Calculations on MgTiCuIn in P4mm, no. 99 with vdW-DF yield a ΔH_f of -0.06 eV/atom.
With r2SCAN meta-GGA, we obtain for SnGeMoSiO6 in R3, no. 146 (remark: doubtful: it includes the strain energy of another functional's geometry) a ΔH_f of -1.91 eV/atom.
Calculations on CuIn4AlSe8 in P-42m, no. 111 with MS2 (remark: doubtful: it includes the strain energy of another functional's geometry) yield a ΔH_f of -0.57 eV/atom.
Calculations on MgGa2S3Te in P1 with rMS-RPBEl yield a ΔH_f of -0.75 eV/atom.
With optB88-vdW, we obtain for Cu2CaGeS2Te2 in Fmm2, no. 42 (remark: doubtful: it includes the strain energy of another functional's geometry) a ΔH_f of -0.64 eV/atom.
With revTPSS, we obtain for NbOsP in F-43m a ΔH_f of -0.26 eV/atom.
Calculations on Fr2CuAgO4 in Amm2, no. 38 with r2SCAN meta-GGA yield a ΔH_f of -0.91 eV/atom.
Calculations on MgIn2S4 (magnesium indium sulfide) in P-42m, no. 111 with AM05 (remark: doubtful: it includes the strain energy of another functional's geometry) yield a ΔH_f of -0.74 eV/atom.
With r2SCAN+D3(BJ), we obtain for GaTaO4 (gallium tantalate) in F-43m, no. 216 a ΔH_f of -2.50 eV/atom.
Calculations on Ag2CdHfSe2Te2 in Fmm2, no. 42 with MACE-MPA-0 (machine-learned potential) yield a ΔH_f of -0.47 eV/atom.
With HSE06 hybrid DFT, we obtain for Ba2SrNiO4 in C2/c a ΔH_f of -2.29 eV/atom.
With HSE06 hybrid DFT, we obtain for WMoIrRu in Pmmm, no. 47 (remark: doubtful: it includes the strain energy of another functional's geometry) a ΔH_f of -0.14 eV/atom.
With PET-OMAD-S (machine-learned potential), we obtain for LaZnInGa2 in Imm2, no. 44 a ΔH_f of -0.42 eV/atom.
Calculations on Pd4SnBi in F-43m, no. 216 with HSE06 hybrid DFT yield a ΔH_f of -0.22 eV/atom.
Calculations on BaIrPdO6 in P312, no. 149 with DFT-LDA (remark: doubtful: it includes the strain energy of another functional's geometry) yield a ΔH_f of -1.45 eV/atom.
With WC, we obtain for HgSn3Te3Se in Amm2, no. 38 (remark: doubtful: it includes the strain energy of another functional's geometry) a ΔH_f of -0.24 eV/atom.
With HSE06 hybrid DFT, we obtain for Ca2PtO4 in Pbam, no. 55 a ΔH_f of -2.04 eV/atom.
With r2SCAN meta-GGA, we obtain for ordered Rb3TeSe0.5S0.5 in P3, no. 143 a ΔH_f of -1.18 eV/atom.
Calculations on Mg4CuTl in I422 with r2SCAN+rVV10 yield a ΔH_f of 0.03 eV/atom.
With HSE06 hybrid DFT, we obtain for SrAgPdGe2 in I-4m2, no. 119 a ΔH_f of -0.53 eV/atom.
Calculations on Ag2HgGeSe3Te in Cm, no. 8 with r2SCAN meta-GGA yield a ΔH_f of -0.21 eV/atom.
Calculations on CaZn3O4 in Pm-3m, no. 221 with DFT-LDA yield a ΔH_f of -1.93 eV/atom.
With BEEF-vdW, we obtain for Sr2IrNi2 in Immm a ΔH_f of -0.18 eV/atom.
With r2SCAN meta-GGA, we obtain for CsGaSe2 in C2/c, no. 15 a ΔH_f of -1.17 eV/atom.
Calculations on Be3ZnSeTe3 in R3m with r2SCAN+rVV10 yield a ΔH_f of -0.53 eV/atom.
With WC, we obtain for KAgTe in P6_3/mmc, no. 194 a ΔH_f of -0.61 eV/atom.
Calculations on SrPdAu4 in P-6m2, no. 187 with r2SCAN meta-GGA yield a ΔH_f of -0.54 eV/atom.
Calculations on ordered In0.75Ga0.25Te0.5Se0.25S0.25 in Cm, no. 8 with LAK (remark: doubtful: it includes the strain energy of another functional's geometry) yield a ΔH_f of -0.58 eV/atom.
With rMS-RPBEl, we obtain for ordered SrHgP0.5As0.5 in P-6m2, no. 187 a ΔH_f of -0.58 eV/atom.
Calculations on Pd5CdAs in P4/mmm with vdW-DF-C09 (remark: doubtful: it includes the strain energy of another functional's geometry) yield a ΔH_f of -0.33 eV/atom.
With DFT-LDA, we obtain for Zr3Ti6CN2 in C2/m, no. 12 a ΔH_f of -0.98 eV/atom.
Calculations on CuGaSn in F-43m with DFT-LDA yield a ΔH_f of -0.05 eV/atom.